Calculations on OH adsorbed on a fluorinated α-Al<sub>2</sub>O<sub>3</sub>(1-102) surface bearing 8.2 terminal F/nm² and 8.2 bridging F/nm² (molecular adsorption, coverage 0.82 nm⁻²) with r²SCAN+rVV10 (remark: the gap nearly closes, so it's sensitive to the cell and method; the surface is metastable, as it has a lower form; a bond of the surface opens) yield a net charge of the adsorbed species by Bader partitioning of -0.82 e, an adsorption-induced vacuum level shift of -1.99 eV and an unsigned net spin moment of the adsorbate by Hirshfeld population analysis of 0.00 μ_B.
Calculations on N<sub>2</sub> on the (101) surface of α-cristobalite SiO<sub>2</sub> carrying 4.9 F atoms per nm² (molecular adsorption, coverage 0.61 nm⁻²) with r²SCAN+rVV10 yield a net charge of the adsorbed species by Bader partitioning of 0.00 e and an adsorption-induced vacuum level shift of -0.02 eV.
With r²SCAN+rVV10, we obtain for W(CO)<sub>6</sub> on W(110) bearing a (2×1) half layer of O at threefold sites (molecular adsorption, coverage 0.88 nm⁻²) (remark: at best metastable, as a reacted form is lower in r2SCAN+rVV10) a net charge of the adsorbed species by Bader partitioning of -1.40 e and a Δφ upon adsorption of 0.22 eV.
With r²SCAN+rVV10, we obtain for N<sub>2</sub>/hexagonal La<sub>2</sub>O<sub>3</sub>(0001) (clean) (molecular adsorption, coverage 0.83 nm⁻²) a net charge of the adsorbed species by Bader partitioning of -0.01 e and an adsorption-induced vacuum level shift of -0.06 eV.
Calculations on cyclo[C(CH<sub>3</sub>)CH<sub>2</sub>CH<sub>2</sub>CH<sub>2</sub>CH<sub>2</sub>] on the Sc/Si-terminated ScSi(010) surface (c < a < b setting) with rev-vdW-DF2 yield a net charge of the adsorbed species by Bader analysis of -0.71 e, a ΔΦ<sub>ads</sub> at an area of 1.16 nm² per adsorbate of -0.19 eV and a highest harmonic wavenumber of the adsorbate of 2994 1/cm.
With r²SCAN+rVV10, we obtain for CpZr(NMe2)3 adsorbed on clean Ru(0001) (molecular adsorption, coverage 0.99 nm⁻²) (remark: partly dissociated, with a bond stretched by over 18%) a net charge of the adsorbed species by Bader partitioning of -0.33 e.
Calculations on diethylzinc on bare GaSb(110) (molecular adsorption, coverage 0.63 nm⁻²) with r²SCAN+rVV10 (remark: at best metastable, as a reacted form is lower in r2SCAN+rVV10) yield a net charge of the adsorbed species by Bader partitioning of -0.02 e and an adsorption-induced vacuum level shift of -0.29 eV.
With rev-vdW-DF2, we obtain for Si2H6 adsorbed on Si-terminated PtSi(011) (axes b < a < c) precovered with 5.1 F per nm² (1.58 nm² cell) (remark: it may split as it lands) a net charge of the adsorbed species by Bader analysis of 0.16 e, a work function shift upon adsorption of -0.45 eV and a highest harmonic wavenumber of the adsorbate of 2191 1/cm.
Calculations on Al(CH3CH(CH2)CH3)3 adsorbed on Al/Sc-terminated Al3Sc(111) precovered with 3.4 N(CH3)2 per nm² (2.03 nm² cell) with rev-vdW-DF2 yield a net charge of the adsorbed species by Bader analysis of -0.01 e, a work function shift upon adsorption of 0.01 eV and a highest harmonic wavenumber of the adsorbate of 3011 1/cm.
With rev-vdW-DF2, we obtain for SiHI2 adsorbed on Si-terminated MnP-type RhSi(011) (axes b < a < c) precovered with 4.4 CH2CHCH2 per nm² (slab cell with a surface area of 1.58 nm²) (remark: the layer rearranges into a higher form than its reference, and a lower one may exist) a net charge of the adsorbed species by Bader analysis of 0.23 e, a work function shift upon adsorption of 0.00 eV and a highest harmonic wavenumber of the adsorbate of 1524 1/cm.
Calculations on atomic H adsorbate on Si-terminated IrSi(011), indexed with b < a < c, with a preadsorbed F density of 5.1 per nm² (slab cell with a surface area of 1.57 nm²) with rev-vdW-DF2 yield a net charge of the adsorbed species by Bader analysis of -0.03 e, a work function shift upon adsorption of -0.03 eV and a highest harmonic wavenumber of the adsorbate of 2132 1/cm.
Calculations on Ta(NMe2)5 adsorbed on chlorinated monoclinic HfO2(-111), with 2.3 terminal Cl and 6.9 bridging Cl per nm² (molecular adsorption, coverage 0.76 nm⁻²) with r²SCAN+rVV10 yield a net charge of the adsorbed species by Bader partitioning of 0.04 e and an adsorption-induced vacuum level shift of -0.33 eV.
Calculations on the Co(CO)<sub>2</sub> adsorbate on the CoAl(110) slab with mixed Al–Co termination and a pre-existing adlayer of 5.5 AlCl units per nm² (slab cell with a surface area of 0.91 nm²) with rev-vdW-DF2 (remark: the layer rearranges into a higher form than its reference, and a lower one may exist) yield a net charge of the adsorbed species by Bader analysis of -1.53 e, a work function shift upon adsorption of 1.12 eV and a highest harmonic wavenumber of the adsorbate of 1994 1/cm.
Calculations on GaN(0001) with OH on three of every four top Ga atoms and H<sub>2</sub>O on the fourth, with adsorbed NF<sub>3</sub> (molecular adsorption, coverage 0.95 nm⁻²) with r²SCAN+rVV10 (remark: the slab has an unscreened polarization field; the surface is metastable, as it has a lower form; at best metastable, as a reacted form is lower in r2SCAN+rVV10) yield a net charge of the adsorbed species by Bader partitioning of -0.01 e and an adsorption-induced vacuum level shift of 0.03 eV.
Calculations on O<sub>2</sub>/Ir(211) (methylcyclopentadienyl precoverage 1.6 nm⁻²) (slab cell with a surface area of 1.82 nm²) with rev-vdW-DF2 (remark: an adsorbed state may be short-lived) yield a net charge of the adsorbed species by Bader analysis of -0.82 e, a work function shift upon adsorption of 0.16 eV and a highest harmonic wavenumber of the adsorbate of 566 1/cm.
Calculations on Si2H6 adsorbed on Si-terminated NbSi2(10-12) precovered with 3.9 N(CH3)2 per nm² (1.53 nm² cell) with rev-vdW-DF2 (remark: the layer rearranges into a higher form than its reference, and a lower one may exist; an adsorbed state may be short-lived) yield a net charge of the adsorbed species by Bader analysis of -0.62 e, a work function shift upon adsorption of 0.27 eV and a highest harmonic wavenumber of the adsorbate of 2158 1/cm.
Calculations on Ni(CH2CHCH2)2 adsorbed on Ni/Si-terminated NiSi(111) precovered with 2.6 H per nm² (1.16 nm² cell) with rev-vdW-DF2 (remark: the layer rearranges into a higher form than its reference, and a lower one may exist) yield a net charge of the adsorbed species by Bader analysis of -1.34 e, a work function shift upon adsorption of -0.74 eV and a highest harmonic wavenumber of the adsorbate of 3125 1/cm.
Calculations on atomic Al adsorbed on Al/Ir-terminated IrAl(110) precovered with 3.9 Al per nm² (slab cell with a surface area of 1.02 nm²) with rev-vdW-DF2 yield a net charge of the adsorbed species by Bader analysis of 0.89 e, a work function shift upon adsorption of 0.18 eV and a highest harmonic wavenumber of the adsorbate of 243 1/cm.
Calculations on Ni(CH<sub>3</sub>CH(CH<sub>2</sub>)NCHCHNCH(CH<sub>3</sub>)CH<sub>3</sub>) on the Al-terminated NiAl(100) surface with rev-vdW-DF2 yield a net charge of the adsorbed species by Bader analysis of -3.69 e, a ΔΦ<sub>ads</sub> at an area of 1.49 nm² per adsorbate of -0.60 eV and a highest harmonic wavenumber of the adsorbate of 3013 1/cm.
With rev-vdW-DF2, we obtain for CH3C(CH2)(CH3)N adsorbed on Mo(110) precovered with 23.2 B per nm² (1.12 nm² cell) a net charge of the adsorbed species by Bader analysis of -1.88 e, a work function shift upon adsorption of -0.90 eV and a highest harmonic wavenumber of the adsorbate of 3044 1/cm.
Calculations on CCHCHCCO adsorbed on the Pt (111) facet with rev-vdW-DF2 yield a net charge of the adsorbed species by Bader analysis of -0.26 e, a ΔΦ<sub>ads</sub> at an area of 1.29 nm² per adsorbate of -0.38 eV and a highest harmonic wavenumber of the adsorbate of 3097 1/cm.
Calculations on Mo(CO)6 adsorbed on bare β-Si3N4(0001) (coverage 0.67 per nm², intact) with r²SCAN+rVV10 (remark: the surface is metastable, as it has a lower form; at best metastable, as a reacted form is lower in r2SCAN+rVV10) yield a net charge of the adsorbed species by Bader partitioning of -0.24 e and an adsorption-induced vacuum level shift of -0.14 eV.
Calculations on Hf(MeCp)2N adsorbed on Hf/N-terminated HfN(100) with rev-vdW-DF2 (remark: an adsorbate's ring lies on the surface, and has nearly left its metal) yield a net charge of the adsorbed species by Bader analysis of -1.37 e, a ΔΦ<sub>ads</sub> at an area of 1.54 nm² per adsorbate of 0.08 eV and a highest harmonic wavenumber of the adsorbate of 3132 1/cm.
With rev-vdW-DF2, we obtain for Rh(PF3) adsorbed on Al/Rh-terminated RhAl(110) precovered with 11.9 Al per nm² (1.01 nm² cell) a net charge of the adsorbed species by Bader analysis of -1.62 e, a work function shift upon adsorption of 0.02 eV and a highest harmonic wavenumber of the adsorbate of 804 1/cm.